Simulation summary

compound & case & theory & remark & result \\
\hline
aqueous oxidation of the Si-Si bond of SiH(OSiH3)2-SiH3 (a cluster model of silicon's native oxide) by HO2⁻ & 3 additional explicit water molecules, 1 M etchant, stepwise oxidation & ωB97M-V/SMD//B3LYP-D4 & this method missed its lab check & electronic energy of the reactant complex relative to the isolated reactants -27.3 kJ mol⁻¹; ΔE_elec of the intermediate (adduct) vs. separated reactants -85.1 kJ mol⁻¹; electronic energy of the second transition state relative to the separated reactants (Si-O forms, Si-Si breaks and O-O breaks) -40.6 kJ/mol; electronic energy of the post-reaction complex with respect to the separated reactants -622.7 kJ mol⁻¹ \\
aqueous oxidation of the Si-H bond of Si-H on the dimer of a nine-atom cage cut from Si(100) and capped with H (a cluster model of silicon) by H2O2 & 3 additional explicit water molecules, 1 M etchant, stepwise oxidation & ωB97M-V/SMD//B3LYP-D4 & this method missed its lab check & electronic energy of the reactant complex relative to the isolated reactants -25.1 kJ mol⁻¹; electronic energy of the first saddle point (Si–O bond making with 2 H transfers) relative to the separated-reactant asymptote 59.5 kJ mol⁻¹; ΔE_elec of the intermediate (adduct) vs. separated reactants 51.6 kJ mol⁻¹; electronic energy of the second transition state relative to the separated reactants (H-O forms, Si-H breaks and O-O breaks) 94.9 kJ/mol; electronic energy of the post-reaction complex with respect to the separated reactants -441.0 kJ mol⁻¹ \\
cleavage of the Si–N bond by aqueous F⁻ in the Si(CH₃)(NH₂)₂-NHSiH₃ cluster model of SiCN & extra explicit waters: 3, etchant: 1 M, mechanism: associative & ωB97M-V/SMD//B3LYP-D4 & this method missed its lab check & electronic energy of the reactant complex relative to the isolated reactants -44.7 kJ mol⁻¹; relative electronic energy of TS1 (Si–F bond forming, separated reactants = 0) -1.7 kJ mol⁻¹; electronic energy of the first intermediate (adduct) relative to the separated reactants -27.9 kJ mol⁻¹; electronic energy of the second transition state (hydrogen transfer) with respect to the isolated reactants 13.8 kJ mol⁻¹; electronic energy change on forming the second intermediate (an adduct) from the isolated reactants 2.4 kJ mol⁻¹; TS3 electronic energy (Si-N bond breaks, vs. free reactants) 5.1 kJ mol⁻¹ \\
cleavage of the Si–Ge bond by aqueous F⁻ in the SiH₃-GeH₃ cluster model of SiGe & extra explicit waters: 3, etchant: 1 M, mechanism: associative & ωB97M-V/SMD//B3LYP-D4 & this method missed its lab check & electronic energy of the reactant complex relative to the isolated reactants -19.0 kJ mol⁻¹; relative electronic energy of TS1 (Si–F bond forming, separated reactants = 0) -6.1 kJ mol⁻¹; electronic energy of the first intermediate (adduct) relative to the separated reactants -14.1 kJ mol⁻¹; relative electronic energy of the second intermediate (bond cleaved, new group at the center, separated reactants set to zero) 6.8 kJ mol⁻¹; electronic energy of the third intermediate relative to the separated reactants (with the bond broken and a new group on the center) -5.8 kJ/mol; ΔE_elec(separated reactants → TS4, H transfer) 21.7 kJ mol⁻¹ \\